Simulation summary

HSE06 on r2SCAN geometries gives an O atom (bonded to 3 Ga; to 4 Ga without the defect; 2.17 Å from the defect) at an O vacancy with one H 4.3 Å away (charge +1; as H on metal; the missing O was bonded to 3 Ga and 1 Zn; the metals nearest to the vacant site are Ga at 2.1 Å, Zn at 2.2 Å, Ga at 2.4 Å, Ga at 2.5 Å and Ga at 3.1 Å) in amorphous InGaZnO4 with a low mass density of 5.53 g cm⁻³ (remark: such values missed their lab check; a learned potential made the glass; the structure isn't a minimum in HSE06) a ¹⁷O QCC (C_Q) of 6.34 MHz.

HSE06 on r2SCAN geometries gives an O atom (bonded to 2 In and 1 Zn; to 2 In and 2 Zn without the defect; 3.03 Å from the defect) at interstitial H (charge -1; as a hydroxyl; nearest metals Zn at 2.4 Å, Zn at 2.7 Å, Zn at 2.7 Å, In at 2.8 Å and In at 2.9 Å) in amorphous In-Zn-O with In:Zn = 2:1 (remark: such values missed their lab check; a learned potential made the glass; it may ionize in a larger cell; metals trap two of the electrons, and in HSE06 such forms are almost never as stable as charge +1; includes a lasting rearrangement of the glass) a ¹⁷O QCC (C_Q) of 5.44 MHz.